First-principles data

compound	functional	C-H separation at the saddle point for the dissociating bond [Å]	magnitude of the imaginary frequency at the transition state in the rigid-slab approximation [cm⁻¹]	net charge on the adsorbate at the saddle point (Bader partitioning) [e]	ZPVE correction to the forward barrier height [eV]
CHCHCCH* → CHCCHC* + H* on Ru(10$\bar{1}$1)	rev-vdW-DF2	1.65	789	-1.02	-0.13